Simulation summary

formula; space group; system; functional; remark; ∫(ρ↑ − ρ↓) dV over the atom's Voronoi cell [electrons]
monoclinic hafnium(IV) oxide; P2₁/c; Ti–O complex (Ti_Hf–Oᵢ), charge -1, spin 1/2, about C1 symmetry, nucleus: Hf with 7 O at 2.05 to 2.25 Å, 3.16 Å from the atom with the most spin; PBEsol on HSE06 geometries; this charge is never the stable one; -0.004
3C-carborundum; -; Fe substitutional on Si (Fe_Si), 3C polytype, charge -1, spin 5/2, about Td symmetry, nucleus: Si with 4 C at 1.88 to 1.89 Å, 4.35 Å from the atom with the most spin, mean of 6 alike; PBEsol on HSE06 geometries; -; 0.002